W(CO)6 on an aminated monoclinic HfO2(001) slab with 3.8 bridging NH2 and 3.8 bridging OH per nm², coverage 0.95 per nm², intact | RPBE-D3//r2SCAN+rVV10 (remark: not checked against measurements; the surface is metastable, as it has a lower form; at best metastable, as a reacted form is lower in r2SCAN+rVV10) | E_slab+ads − E_slab − E_ads,free -0.56 eV
GaF3 bulk phase (R-3c), etch reaction GaF3(s) + PEt3(g) → GaF3(PEt3)(g) | rev-vdW-DF2//r2SCAN+rVV10 (remark: only r2SCAN+rVV10 has a lab check's verdict) | energy change of the overall reaction per etched atom 0.44 eV
an O vacancy with added N near the interface of amorphous HfO2 on amorphous SiO2 (model 2), 1.0 Å into the amorphous HfO2 from interface 1 | HSE06 (remark: one site in one model; a metastable level; this method missed its lab check) | +2/+1 trap level above the valence band edge of amorphous HfO2 2.47 eV | +1/0 trap level above the valence band edge of amorphous HfO2 1.47 eV
bilayer of α-In2Se3-type Al2Se3 (fourfold side down) midway between AbBcA BcCaB and AbBcA CaAbC stacking, sites lettered from the bottom, anions in capitals | HSE06-D3(BJ) on r2SCAN+rVV10 geometries (remark: not checked against measurements) | out-of-plane potential difference (top minus bottom, in vacuum) -3894.1 mV
reaction Ni(CH2CHCH2)(Cp)* → Ni(cyclo[CCHCHCHCH])(CH2CHCH2)* + H* on Ni/Si-terminated NiSi(111) precovered with 2.6 H per nm², 1.16 nm² cell | harmonic transition-state theory on RPBE//rev-vdW-DF2 (remark: the layer rearranges into a higher form than its reference, and a lower one may exist; any barrier to entering the layer is left out; may be too fast, as any rise to the separated fragments isn't counted) | decadic logarithm of the reactive sticking coefficient at 300 °C in the absence of blocking by the layer -12.2
the reaction CF3C(O)CCO* → CC(CF3)O* + CO* on Rh(100) | harmonic transition-state theory on optB88-vdW//rev-vdW-DF2 (remark: the same calculation in rev-vdW-DF2 missed its lab check on barriers) | log10 of the rate constant of the forward reaction in s⁻¹ at 200 °C 7.8 | log10 of the rate constant of the forward reaction in s⁻¹ at 300 °C 8.8 | log10 of the rate constant of the forward reaction in s⁻¹ at 400 °C 9.4 | lg(k_rev/s⁻¹) at 300 °C, site-normalised, unit coverages 1.4
interstitially incorporated Ir in amorphous Y2Si2O7, charge +1, mean over cells | PBEsol on r2SCAN geometries (remark: not checked against measurements; a learned potential made the glass; a lower path may be missing) | energy barrier to migrate 10 Å from the most stable site 2.84 eV
α-quartz SiO2(0001) at a coverage of 9.7 F nm⁻², etch step (*O)SiF3 + HF(g) + NH3(g) → *OH + NH3(g) + SiF4(g) (HF breaking the last Si-O back bond, with NH3 as the proton's relay; once the site has reacted with 1 HF), 1.44 nm² cell | HSE06-D3(BJ)//r2SCAN+rVV10 (remark: not checked against measurements) | co-adsorption energy of the two reactant molecules (negative if bound) -0.79 eV | relative energy of the separated products (separated reactants = 0) -0.09 eV | reaction energy ΔE_r (free reactants to adsorbed products, desorption excluded) -1.22 eV | energy required to desorb both gaseous products 1.13 eV
vacant O site near the junction of Al2O3 with the (001) surface of Ge, 0.6 Å into the amorphous Al2O3 from interface 2, the lower (001) face of Ge against Al2O3, at a site bonded to 1 Al + 2 Ge | HSE06 (remark: one site in one model) | total spin moment in charge state 0 0.00 Bohr magnetons | shortest distance between Ge atoms on opposite sides of the vacancy, charge state 0 2.62 Å
amorphous In-Ga oxide (In:Ga = 2:1), O atom (bonded to 3 Ga; 2.95 Å from the defect) at an O vacancy holding two H (charge 0; as two H on metals; the missing O was bonded to 2 In and 2 Ga; nearest metals Ga at 2.0 Å, Ga at 2.0 Å, In at 2.6 Å, In at 2.6 Å and Ga at 3.5 Å) | r²SCAN (remark: not checked against measurements; a learned potential made the glass; with the core hole its sign may differ) | initial-state O 1s core-level shift (CLS) from the mean O binding energy in the defect-free film 0.81 eV | defect-induced initial-state shift in the O 1s binding energy of the same atom -0.08 eV
C (Fd-3m), Al on C's site next to Be on C's site, charge -1, atom: Be with 6 C at 1.62 to 1.93 Å and 1 Al at 1.96 Å, part of the defect | PBEsol ΔSCF on r2SCAN geometries (remark: such values missed their lab check, which had only other elements; one k-point can split like atoms by about 0.3 eV) | Be 1s core-level shift with respect to Be_C in the -2 charge state 5.31 eV
cubic AsGa, silicon incorporated on the gallium sublattice adjacent to magnesium incorporated on the gallium sublattice, charge 0, Cs symmetry | r²SCAN | Si–As separation averaged over 4 neighbours of the defect's silicon atom (64-site supercell, single-k-point sampling) 2.388 Å | Mg–As separation averaged over 4 neighbours of the defect's magnesium atom (64-site supercell, single-k-point sampling) 2.536 Å | net spin magnetic moment 0 Bohr magnetons
zinc-blende SiGe (F-43m), B on Si's site next to a vacancy of Si, an ordered alloy, net spin 0 μB at charge +1 and 1 μB at charge 0 | HSE06 (remark: the same atoms are lower as another defect; the carrier changes its orbital on the way; such barriers missed their lab check, and real ones can be far lower) | nonradiative electron capture barrier in the Marcus approximation, charge state +1 before capture 1.42 eV | classical hole capture barrier at charge 0 from the configuration coordinate diagram 0.00 eV | nonradiative hole capture barrier in the Marcus approximation, charge state 0 before capture 0.00 eV
alpha-Al2O3 (R-3c), interstitial F, charge +1, no free-carrier scattering, 1e20 defects/cm³ | r2SCAN + T-matrix and Boltzmann transport (remark: this method missed its lab check on dopants that give free carriers; the defect's scattering is probably a little low; may not be converged in the phonon mesh) | in-plane (⊥ c) lattice thermal conductivity at 300 K 28.9 W m⁻¹ K⁻¹ | lattice thermal conductivity along the c axis at 300 K 31.2 W m⁻¹ K⁻¹
5-coordinated surface site of CrF3 (01-12), reaction Cr* + 3 F* + 2 CH4(g) → Cr vacancy + CrF(CH3)2(g) + 2 HF(g) at a top Cr atom (originally bonded to 5 F), 1.27 nm² cell | r2SCAN+rVV10 (remark: this method missed its lab check on which materials etch; includes a rearrangement of the surface) | energy change of the overall reaction per etched atom 9.40 eV
PtAl2 (Fm-3m), fluorite-type structure, under a constant hydrostatic pressure of 4 GPa, in shear on (001) along [110], other stresses relaxed, stress and strain counted from the hydrostatic state | RPBE (remark: past the first instability in r2SCAN) | true (Cauchy) shear stress when sheared by 29.8% 7.35 GPa | true (Cauchy) shear stress when sheared by 31.5% 7.40 GPa
amorphous oxide with a metal composition of In:Ga:Zn = 1:2:1, O atom (bonded to 2 Ga and 1 Zn; 3.37 Å from the defect) at an O vacancy holding two H (charge 0; as two H on metals; the missing O was bonded to 2 Ga and 1 Zn; nearest metals Ga at 1.7 Å, Zn at 2.6 Å, Ga at 2.6 Å, Ga at 3.1 Å and Ga at 3.1 Å) | r²SCAN (remark: such values missed their lab check; a learned potential made the glass; includes a lasting rearrangement of the glass) | C_Q (e²qQ/h) of ¹⁷O 4.88 MHz | quadrupolar asymmetry 0.69
amorphous Al2O3 on amorphous InGaZnO4, Zn atom (bonded to 3 O at 1.84 to 1.99 Å; 4.0 Å from the defect's centre; 0.4 Å into the amorphous InGaZnO4 from the interface) at N on O's site with added H (charge +5; spin moment 1 μB; 3.7 Å into the amorphous InGaZnO4 from the interface) in a stack | PBEsol ΔSCF on HSE06 geometries (remark: atoms' shifts narrowly missed their lab check; one small model of the interface; the mean of any spin-split line; includes a wider rearrangement of the stack; an unsure alignment; atoms move off their sites) | ΔBE (Zn 2p, same atom, with defect minus without) 1.81 eV
CH2 on Ir(111) in the presence of preadsorbed acac (3.1 ligands/nm²), 1.61 nm² cell, acac: acetylacetonate | r2SCAN+rVV10//rev-vdW-DF2 (remark: the same calculation in rev-vdW-DF2 missed its lab check on clean surfaces; the layer rearranges into a lower form than its reference; the layer has a lower arrangement that the search missed; the search may have missed a lower arrangement of the layer) | formation energy referenced to gas-phase CH4 and H2 0.88 eV
amorphous gallium zinc oxide with an atomic Ga:Zn ratio of 5:1, O atom (bonded to 3 Ga; 3.12 Å from the defect) at interstitial H (charge +1; as a hydroxyl; nearest metals Ga at 2.3 Å, Ga at 2.4 Å, Ga at 2.5 Å, Ga at 2.6 Å and Ga at 3.4 Å) | r²SCAN (remark: such values missed their lab check; a learned potential made the glass; includes a lasting rearrangement of the glass) | C_Q (e²qQ/h) of ¹⁷O 5.22 MHz | quadrupolar asymmetry 0.32
Mo(100) with one top-layer Mo atom replaced by Rh | RPBE on rescaled rev-vdW-DF2 geometries (remark: the same calculation in rev-vdW-DF2 missed its lab check on pure metals) | substitutional energy of Rh at the Mo site (μ_Rh and μ_Mo from the pure solids) -1.16 eV | solute segregation energy (zero at the corresponding site 4.6 Å deep, negative where this site is more stable) -1.52 eV
beryllium- and tin-codoped wurtzite AlN, with 16.7% and 16.7% of cation sites occupied, respectively, stress-free, one quasi-random Al32Be8Sn8N48 cell, uniform polarization reversal through the layered hexagonal structure | LDA (remark: the same calculation in r2SCAN+rVV10 missed its lab check; real films switch at far lower fields) | intrinsic coercive field for forward switching, from the steepest slope of the energy path 27.0 MV/cm | backward intrinsic coercive field (maximum-slope estimate from the switching path) 25.9 MV/cm
AlN(10-10) with NH2 and H coadsorbed one per site on all first-layer Al and N atoms respectively, band of the rock of NH2 bonded to Al (6 modes per cell) at the reacting site before the step N-H* + MoO2Cl2 → N-MoO2Cl* + HCl, 0.9 nm² cell | r2SCAN+rVV10 | ω_harm (intensity-weighted mean) 730 cm^-1 | harmonic frequency of the deuterated isotopologue (D replacing H) 545 cm^-1
a single Cu adatom at a close-packed step of Pt(100) | r2SCAN+rVV10 (remark: the program warned about an electronic state) | ΔE(terrace → step foot) -0.137 eV